Computed values

InAl$_{4}$N$_{4}$As [I$\bar{4}$, No. 82] by PET-OMAD-S+D3(BJ) (machine-learned potential) → elastic modulus C$_{44}$ 106.1 GPa, ν$_{H}$ 0.300, hardness (Vickers, empirical estimate) 10.77 GPa, aggregate compressional wave velocity V$_{P}$ 7.437 km s⁻¹, S-wave velocity of the polycrystalline material 3.978 km s⁻¹, Debye temperature from elastic constants 562.2 K
tin indium oxide SnInO$_{4}$ [I$\bar{4}$m2, No. 119] by LDA → density of states within about 0.2 eV of the Fermi energy 1.150 states/eV per atom
lithium niobium vanadium telluride Li$_{2}$NbVTe$_{4}$ [P$\bar{6}$m2, No. 187] by PET-OMat-S (machine-learned potential) → G$_{H}$ 32.87 GPa, Hill-averaged Young's modulus 78.51 GPa, elastic modulus C$_{11}$ 80.42 GPa, elastic modulus C$_{12}$ 19.28 GPa, elastic modulus C$_{13}$ 26.57 GPa, elastic modulus C$_{33}$ 79.51 GPa
hcp Lu, uniaxial [11$\bar{2}$0] strain of +0.75% by vdW-DF2 (remark: without LO-TO splitting) → highest optical phonon frequency at Γ 116 cm-1
silver zinc telluride AgZnTe$_{2}$ [Cm, No. 8] by GGA-PBEsol → density of states within about 0.4 eV of the Fermi energy 0.485 states/eV per atom, configurational energy (I$\bar{4}$2d ordering taken as zero) -11.18 meV per atom
CO2 [Pnma] by r²SCAN+D3(BJ) → hole eff. mass (directional harmonic avg.) 3.675 m_e
palladium gold fluoride PdAu$_{2}$F$_{5}$ [C2/m, No. 12], uniaxial [100] strain of -1% by r²SCAN+D3(BJ) (remark: doubtful) → b-axis length 10.40 Å, shortest Au nearest-neighbour distance 2.073 Å, distance from gold to the furthest atom in its first coordination sphere 2.073 Å
PdTe2 [P-3m1], +0.75% shear strain between [0001] and [1-100] by HSE → calculated bandgap 0.00 eV [expt.: unstrained PdTe2 (C6, P-3m1): band gap = 0 eV (a metal, no gap)]
Cs2U2O7 [C2/m], +2.25% biaxial strain in the (001) plane, other dimensions held by vdW-DF2 → ΔE vs. the undeformed cell 11.39 meV per atom, average in-plane normal stress (+ tensile, − compressive) 3.766 GPa
SbGaNAs [Pmm2, No. 25] by r²SCAN (remark: doubtful) → density of states within about 0.4 eV of the Fermi energy 0.283 states/eV per atom
Fe-Ga compound Fe$_{2}$Ga$_{3}$ [P$\bar{3}$m1, No. 164] by LDA → atomic orbital magnetic moment (most magnetic element) 0.064 Bohr magnetons, ν$_{H}$ 0.291, aggregate compressional wave velocity V$_{P}$ 5.223 km s⁻¹, S-wave velocity of the polycrystalline material 2.836 km s⁻¹, Debye temperature from elastic constants 395.3 K
AlBSb$_{2}$ [R3m, No. 160] by GGA-PBEsol → calculated density 5.016 g/cc, avg. NN distance r$_{NN}$ 2.379 Å, lattice parameter along the a axis 3.993 Å, lattice constant c 20.24 Å, average nearest-neighbor distance at the 4-coordinate Al site 2.585 Å
Pt-Mg-Ga compound Pt$_{4}$MgGa$_{5}$ [Cm, No. 8], uniaxial [001] strain of +2% by r²SCAN+rVV10 → density of states within about 0.2 eV of the Fermi energy 0.245 states/eV per atom
BaCdAsF [P4/nmm, No. 129], uniaxial [001] strain of +1.5% by evGW0@PBEsol → calculated smallest valence-to-conduction band gap at the same k-point 1.702 eV
Pd8Sn2Bi [C2/m], +1.6% uniaxial strain along [100] by r²SCAN+SOC → calculated bandgap 0.00 eV
lanthanum bismuth arsenide La$_{2}$BiAs [P4/mmm, No. 123], under an applied pressure of 1.5 GPa by r²SCAN → lattice parameter along the a axis 4.517 Å, lattice constant c 6.392 Å, calculated density 7.153 g/cc, avg. NN distance r$_{NN}$ 3.194 Å, shortest As nearest-neighbour distance 3.194 Å, distance from arsenic to the furthest atom in its first coordination sphere 3.196 Å